{"formula": "C22H12S2", "sg": "P2_1", "case": "+3% shear, axes [010] and [100]", "xc": "r2SCAN+D3(BJ)", "remark": "doubtful: the cells may differ in a second way, such as a distortion that only some of them made, so their differences needn't come from the stated change", "me* [m_e]": 1.69}
{"formula": "AlSBr", "sg": "P2_1/m", "xc": "r²SCAN", "theoretical minimum direct energy gap [eV]": 3.523}
{"formula": "intermetallic RhNiCu3Al5", "sg": "P4mm", "case": "(100) biaxial strain, ε = +1%", "xc": "HSE06", "theoretical band gap Eg [eV]": 0.00}
{"formula": "tungsten molybdenum nitride (W5MoN6)", "sg": "P3m1", "case": "(0001) biaxial strain, ε = +2%", "xc": "PBEsol", "V/N [Å³ per atom]": 11.8}